Calculated properties

## Ba2Sr4AlSiO9F in #82
hybrid DFT (HSE06) results
calculated band gap: 6.3 eV

## Sc7O6N2 in #2, (120) surface plane
DFT (r2SCAN) results
surface formation energy: 1.3 J m-2

## Li2La8Si6O24(O2) in #147
hybrid DFT (HSE06) results
calculated smallest direct gap: 4.96 eV
calculated fundamental gap including spin–orbit effects: 4.88 eV

## Zr2Mo3C5 in #187, (10-13) surface plane
DFT (LDA) results
surface formation energy: 3.1 J m-2

## Y12Co5Al in Immm
DFT (r2SCAN) results
maximum local magnetic moment: 1.52 μ_B
saturation magnetisation μ_0M_s: 0.00 T
magnitude of the spin polarization at the Fermi level: 0.00 %
magnetic energy difference ΔE = E_other − E_FM (lowest-energy other order): -16 meV per magnetic atom

## monoclinic BaCO3, (100) surface plane
r²SCAN+rVV10 results
surface formation energy: 0.5 J m-2

## SnTe3 in #166, (10-17) surface plane
DFT (r2SCAN) results
surface formation energy: 0.0 J m-2

## Cs2Ba3W3Re2O20 in I41/a
hybrid DFT (HSE06) results
calculated band gap: 4.8 eV